According to HSE06 ΔSCF on r2SCAN+rVV10 geometries, an F atom (in C4F6; bonded to C; F-C 1.30 Å) of reacted hexafluorobutadiene (rearranged) on clean (101) face of TiO2 in the anatase structure (adsorbate coverage of 0.86 per nm²) (remark: its lab check passed, but had no case like this; other products may be lower) has a F 1s core-level binding energy (CLBE, from the surface's pre-adsorption vacuum level, aligned to one measured peak) of 694.45 eV. At the r2SCAN+rVV10 level, ZrO2:(La,H) in the polar Pca2₁ phase, 3.12% cation-site La and 1.56% anion-site H (σ = 0, single SQS configuration, Zr31LaO63H) shows an average Bader charge per La atom of 2.12 e, an average Bader charge per Zr atom of 2.69 e, an average Bader charge per O atom of -1.35 e and an average Bader charge per H atom of -0.62 e. At the optB86b-vdW level, the 2D heterojunction of monolayer SnSe2 and polar α-In2Se3-structured monolayer Al2Se3 ((1×1) on (1×1), polar sheet strained to be commensurate, its out-of-plane polarisation away from the SnSe2 stacked on its six-fold coordinated side) (remark: not checked against measurements) shows a valence-band maximum (VBM) vs. vacuum above the slab of -6.120 eV and a conduction band minimum relative to the top vacuum level of -5.380 eV. According to r2SCAN+rVV10, the reaction C(CH3)3* → H* + CH2C(CH3)2(g) (β-hydride elimination; the group's β H atom goes to the Al atom that bore the alkyl) at two bonded surface atoms (Al-C(CH3)3 and bare As) on AlAs (110) surface, otherwise clean (cell cross-section 1.36 nm² parallel to the surface) (remark: the saddle covers only part of the step) has a Bader charge of the reacting Al atom at the transition state of 2.09 e and a Bader charge of the reacting H atom at the transition state of -0.57 e. At the harmonic transition-state theory on r2SCAN+rVV10//rev-vdW-DF2 level, the reaction Al(EtCp)I2* → Al(EtCp)I* + I* on Al/Co-terminated CoAl(110) (remark: the same calculation in rev-vdW-DF2 missed its lab check on barriers; an adsorbate's ring lies on the surface, and has nearly left its metal; the barrier may be far too high, as the path may not begin at the reactant's lowest pose; the slab's lower magnetic state isn't used) shows a log10 of the backward rate constant in site⁻¹ s⁻¹ at 300 °C and unit coverages of 4.8. At the rev-vdW-DF2 level, the band of the O-H stretch of weakly hydrogen-bonded OH bonded to two Hf (one mode per cell) at the reacting site after the step O-H* + SiMe3(NMe2) → O-SiMe3* + HNMe2 on amorphous HfO2 with 6.7 OH per nm² (1.2 nm² cell) (remark: such values missed their lab check in r2SCAN+rVV10; one small patch, and a learned potential made the glass; the product may have lower forms) shows a harmonic vibrational frequency of 3677 cm-1. At the RPBE//r2SCAN+rVV10 level, the reaction Si* + 2 In(CH3)3(g) → [2 In in Si's place, with 2 CH3 adsorbed]* + Si(CH3)4(g) at a top Si atom (originally bonded to 4 O) on amorphous SiO2 with 1.4 free OH per nm² (1.45 nm² cell) (remark: not checked against measurements; a state may be metastable; another Si also takes a fifth neighbour, which the equation doesn't show; one patch of a glass that a learned potential made; the site is in a strained three-membered ring; the surface is metastable, as it has a lower form) shows an energy change of the conversion reaction of -0.53 eV. At the harmonic transition-state theory on r2SCAN+rVV10//rev-vdW-DF2 level, the reaction Rh(Cp)* + O* → Rh* + cyclo[CH(O)CHCHCHCH]* on Rh(211) (remark: the same calculation in rev-vdW-DF2 missed its lab check on barriers; an adsorbate's ring lies on the surface, and has nearly left its metal; the saddle is only one stage's, and another may be higher; a much lower path may exist; DFT didn't follow the whole path; the slab's lower magnetic state isn't used) shows a log10(kf/s⁻¹) at 200 °C, per site at unit coverages of -12.0, a log10(kf/s⁻¹) at 300 °C, per site at unit coverages of -7.6 and a log10(kf/s⁻¹) at 400 °C, per site at unit coverages of -4.5. According to PBE0-D3(BJ)/SMD//B3LYP-D4, Si–N bond scission by aqueous HF/H3PO4 in the SiN_x model cluster Si(OH)F2-NHSiH3 (reactants plus 3 explicit H2O, preformed etchant complex conc. 1 M, associative mechanism) (remark: this method missed its lab check) has a ΔG of the reactant complex vs. separated reactants (25 °C) of 20.4 kJ mol⁻¹, a free energy of the Si–F bond-forming transition state TS1 relative to the isolated reactants at 25 °C of 37.7 kJ mol⁻¹, a Gibbs free energy of the first intermediate (adduct) relative to the separated reactants at 25 °C of 1.3 kJ mol⁻¹, a ΔG of TS2 vs. separated reactants (H transfer, 25 °C) of 7.5 kJ mol⁻¹, a second-intermediate free energy referenced to the free reactants (adduct, 25 °C) of -20.2 kJ mol⁻¹ and a ΔG(separated reactants → product complex) at 25 °C of -46.0 kJ mol⁻¹. At the PW6B95-D3(BJ)//ωB97X-D3(BJ) level, the gas-phase abstraction by atomic Cl from Ni(tmeda)Cl2, giving Ni(CH3N(CH3)CH2CHN(CH3)CH3)Cl2 and HCl (tmeda: tetramethylethylenediamine) (remark: the same calculation in ωB97M-V missed its lab check on transition metals' reaction enthalpies; spin-contaminated) shows a 298 K reaction enthalpy of -79.6 kJ mol⁻¹. At the RPBE ΔSCF on r2SCAN+rVV10 geometries level, an O atom (in C8H10O2Ru; bonded to C; the higher in binding energy of 2 such) of the adsorbed product of the step Ru(dmbd)(CO)3 → Ru(dmbd)(CO)2* + CO* (dmbd = 2,3-dimethylbutadiene) on (2×2) phase of fcc-site O on Pt(111) at 1/4 ML coverage (adsorbate coverage of 0.94 per nm²) (remark: not checked against measurements; the program warned about the relaxation's electronic state; the product may have lower forms) shows an O 1s binding energy plus the adsorbate-free surface's work function, minus the 1s binding energy of O bonded to C in gas-phase Ru(dmbd)(CO)3 of -2.06 eV. According to r2SCAN+rVV10, layered hexagonal AlN co-doped with 4.17 cat% Ga and 4.17 cat% Gd, held flat (σ = 0, single SQS configuration, Al44Ga2Gd2N48) (remark: not checked against measurements) has an a-axis lattice constant of 3.324 Å and a c of 4.219 Å. At the RPBE//rev-vdW-DF2 level, the reaction Ru(hfac)2(CO)2* → Ru(hfac)(CO)2* + hfac* on Ru(0001) precovered with 5.0 O per nm² (1.59 nm² cell, hfac: hexafluoroacetylacetonate) (remark: the barrier may be too high, as the path starts above the reactants' lowest state; the clean surface was searched harder than the layer; DFT didn't follow the whole path; the clean surface's value is doubtful; it binds differently on the clean surface) shows an ETS(covered) − ETS(clean), both relative to the gas phase of 1.63 eV. According to r2SCAN with HSE06 band edges, Ti at an interstitial site (Ti_i) in zircon-type HfSiO4 (remark: a lower state may be missing; an unsure finite-size correction) has a no-phonon line energy for electron trapping by the defect in charge state +3 of 3.87 eV, a Franck-Condon shift dFC for capture of an electron by a center of charge +3 of 0.95 eV, an average vibrational quantum for electron capture by a centre of charge +3 of 79 meV, a HR factor S, lower limit (e⁻ capture, charge state +3) of 12.0, a classical barrier height Eb for radiationless electron capture at defect charge +3 of 2.24 eV and an emission linewidth at 300 K for electron capture by the +3 charge state of 0.68 eV. At the DFT-r2SCAN level, a substitutional Sn impurity at the Ga site neighboring a Zn vacancy defect (Sn_Ga–Vac_Zn) in monoclinic InGaZnO4 (P2/m, #10) (ordered-cation model, N↑ − N↓ equivalent to 1 μB at q = +2 and 0 μB at q = +1) (remark: one charge is never the lowest (negative U); such values missed their lab check) shows an accepting-mode phonon energy ħΩ for charge state +2, along the +2/+1 configuration coordinate of 25 meV, a Franck–Condon relaxation energy in charge state +1 after a vertical transition from charge state +2 of 1.33 eV, a Huang–Rhys factor on the q = +1 potential energy surface, starting from the q = +2 structure of 42 and an accepting-mode phonon energy ħΩ for charge state +1, along the +2/+1 configuration coordinate of 28 meV. At the transition-state theory with Eckart tunneling on ωB97M-V//ωB97X-D3(BJ) level, the gas-phase protolysis MoI4 + CH3CH(CH3)OH → Mo(CH3CH(CH3)O)I3 + HI (remark: this method missed its lab check on rates) shows a log₁₀ of the rate coefficient in cm³ molecule⁻¹ s⁻¹ at 100 °C in the high-pressure limit of -16.8, a log₁₀ of the rate coefficient in cm³ molecule⁻¹ s⁻¹ at 200 °C in the high-pressure limit of -16.4, a log₁₀ of the rate coefficient in cm³ molecule⁻¹ s⁻¹ at 300 °C in the high-pressure limit of -16.1 and a log₁₀ of the rate coefficient in cm³ molecule⁻¹ s⁻¹ at 400 °C in the high-pressure limit of -15.9. According to DFT-r2SCAN, a Ga atom (bonded to 4 O; to 5 O without the defect; 2.44 Å from the defect) at an O vacancy holding two H (charge 0; as two H on metals; the missing O was bonded to 3 Ga; nearest metals Ga at 1.9 Å, Ga at 2.1 Å, Ga at 2.6 Å, Ga at 3.0 Å and Ga at 3.4 Å) in non-crystalline Ga-Zn oxide of metal composition Ga:Zn = 5:1 (remark: such values missed their lab check; a learned potential made the glass) has a ⁷¹Ga quadrupolar coupling constant C_Q of -20.7 MHz and a η (EFG) of 0.81. At the RPBE//r2SCAN+rVV10 level, the reaction Al(CH3)3(g) → Al(CH3)2* + CH3* (dissociative adsorption) at two atoms of one trimer (bare As and bare As) on clean (111)B surface of InAs with 2×2 reconstruction (cell cross-section 1.92 nm² parallel to the surface) (remark: r2SCAN+rVV10 missed its lab check on barriers) shows an activation barrier from the adsorbed state of 1.06 eV, a transition-state energy relative to the separated reactants of 1.22 eV and an overall energy barrier (largest rise from any state to a later one) of 1.22 eV. According to LAK on r2SCAN geometries, an In atom (bonded to 6 O; 3.43 Å from the defect) at interstitial H (charge +1; as a hydroxyl; nearest metals Ga at 2.5 Å, In at 2.6 Å, In at 2.9 Å, Ga at 3.1 Å and Ga at 3.2 Å) in non-crystalline In-Ga oxide of metal composition In:Ga = 1:1 (remark: such values missed their lab check, which had only other elements; a learned potential made the glass) has a ¹¹⁵In nuclear quadrupole coupling constant (C_Q) of 205 MHz. At the r2SCAN+rVV10 on rev-vdW-DF2 geometries level, an ordered monolayer of the carboxylic acid C8H8O2 (R-COOH → RCOO* + H*, R = benzyl, H* on a surface anion) on pristine (-111) facet of monoclinic-phase ZrO2 (remark: this kind of calculation missed its lab check) shows a most favorable packing density by energy per molecule (2.25 or 4.51) of 2.25 molecules/nm². At the RPBE//rev-vdW-DF2 level, the dissociation of adsorbed TaCl5 into adsorbed TaCl4 and Cl on the Ta-covered, Si-terminated TaSi2(10-12) surface (17.7 Ta nm⁻²) (1.53 nm² of surface per periodic cell) (remark: the surface itself rearranges; an adsorbed state may be short-lived; it may split as it lands; the layer has a lower arrangement that the search missed) shows an intrinsic activation energy of the surface step, from the adsorbed reactant of 0.91 eV. At the PBEsol ΔSCF on r2SCAN+rVV10 geometries level, a Cl atom (bonded to B; one of 3 alike) of intact adsorbed BCl3 on a-Si2N2O terminated by NH2 (1.7 nm⁻²), OH (3.4 nm⁻²) and NH (3.4 nm⁻²) (adsorbate coverage of 0.85 per nm²) (remark: its lab check passed, but had no case like this; one small patch, and a learned potential made the glass; the surface is metastable, as it has a lower form; a bond of the surface opens) shows a Cl 2p3/2 core-level binding energy (CLBE, from the surface's pre-adsorption vacuum level, aligned to one measured peak) of 203.31 eV. According to transition-state theory on rev-vdW-DF2 with r2SCAN+rVV10's prefactor, an isolated Ag adatom on the clean p(2×2) buckled-dimer Si(100) surface (remark: the same calculation in r2SCAN+rVV10 missed its lab check on barriers) has a Γ_hop per path in the easiest direction at 25 °C of 840000 s⁻¹, a Γ_hop per path in the easiest direction at 100 °C of 2e+07 s⁻¹, a Γ_hop per path in the easiest direction at 250 °C of 7.1e+08 s⁻¹ and a Γ_hop per path in the easiest direction at 400 °C of 5.2e+09 s⁻¹. At the DFT-r2SCAN level, PtAl2 (Fm-3m) (fluorite-type structure, in tension along [221], other stresses relaxed) (remark: past the first instability in r2SCAN) shows a true axial stress σt under 25% tensile strain of 19.3 GPa, a true axial stress σt under 27.5% tensile strain of 19.9 GPa, a true axial stress σt under 30% tensile strain of 20.0 GPa and a true axial stress σt under 32.5% tensile strain of 19.3 GPa. According to PBEsol on HSE06 geometries, a substitutional Rh impurity at the In site (Rh_In) in bixbyite In2O3 (Ia-3, #206) (charge +2, spin 1, on the In site with 6 O at a mean 2.18 Å, about Ci symmetry, nucleus: O with 4 In at 2.10 to 2.29 Å, 3.99 Å from the atom with the most spin, mean of 2 alike) has an isotropic hyperfine interaction with the oxygen-17 nucleus of -3.10 MHz, a ¹⁷O dipolar hyperfine coupling T (A∥ = a_iso + 2T) of -1.94 MHz, a ¹⁷O quadrupole coupling constant of -1.62 MHz and a Voronoi spin population of the atom of 0.047 electrons. At the RPBE level, hexagonal InP (P6_3mc, #186) (hexagonal wurtzite, tensile loading parallel to [10-10], cell otherwise free to deform) shows a true axial stress σt under 1% tensile strain of 0.81 GPa, a true axial stress σt under 2.5% tensile strain of 2.00 GPa, a true axial stress σt under 5% tensile strain of 3.88 GPa, a true axial stress σt under 7.5% tensile strain of 5.63 GPa, a true axial stress σt under 10% tensile strain of 7.14 GPa and a true axial stress σt under 12.5% tensile strain of 8.34 GPa. According to LAK on r2SCAN geometries, an O atom (bonded to 3 In at 2.07 to 2.10 Å) in non-crystalline In-Zn oxide of metal composition In:Zn = 5:1 (defect-free quenched configuration #6) (remark: such values missed their lab check; a learned potential made the glass) has a ¹⁷O C_Q of 4.34 MHz. At the DFT-r2SCAN level, a substitutional Cr impurity at the vanadium site (Cr_V) in trigonal V2N (P-31m, #162) (Δμi ≤ 0 and vacancy E_f ≥ 0 as the only bounds on the rich limits, no limits from other compounds) (remark: not checked against measurements) shows a heat of solution of bulk chromium at the V-rich limit of 1.17 eV and a heat of solution of bulk chromium at the N-rich limit of -0.48 eV. At the optB88-vdW//rev-vdW-DF2 level, H transfer to the surface (Si3H8* → SiH3SiH2SiH2* + H*) on the Si-terminated (112) slab of tetragonal MoSi2 with a preadsorbed Cl layer of 8.1 atoms nm⁻² (1.24 nm² of surface per periodic cell) (remark: the same calculation in rev-vdW-DF2 missed its lab check on clean surfaces' barriers; the layer has a lower arrangement that the search missed; the surface itself rearranges; the layer rearranges into a higher form than its reference, and a lower one may exist; may include a further rebuilding of the surface; it binds differently on the clean surface) shows an ETS(covered) − ETS(clean), both relative to the gas phase of 1.36 eV. At the ωB97M-V//r2SCAN+rVV10 level, the ligand transfer F* + TiCl4 → Cl* + TiFCl3, which hands Cl to a top Hf atom (originally bonded to 6 F) on amorphous HfF4 (1.39 nm² cell) (remark: r2SCAN+rVV10 missed its lab check on barriers; a higher saddle may lie on the way; a lower path may exist; a more strongly bound state lies off this path; one site of one small amorphous model) shows an overall activation energy with desorption included, taken as the largest climb from any state to a later one of 0.82 eV. At the PBEsol on HSE06 geometries level, a substitutional Zr impurity at the Y site neighboring an Y vacancy defect (Zr_Y–Vac_Y) in cubic Y2O3 (charge -1, spin 1/2, on the Y site with 6 O at a mean 2.28 Å and the Y site with 6 O at a mean 2.28 Å, about C1 symmetry, nucleus: Y with 6 O at 2.11 to 2.40 Å, 2.4 Å from the atom with the most spin) (remark: this charge is never the stable one) shows a Voronoi spin population of the atom of -0.006 electrons. At the DFT-r2SCAN level, Mn at an interstitial site (Mn_i) in cubic SrTiO3 shows a shortest Mn–O separation, defect charge +4 of 1.80 Å.